Computed values

formula	theory	remark	E_ads relative to the isolated atom, incorporated or surface-restructured configuration [eV]
isolated Rh adatom on clean wurtzite ZnO(10-10)	r2SCAN+rVV10	this method missed its lab check on metal adatoms; a lower site may have been missed; one such structure, met by chance	-2.446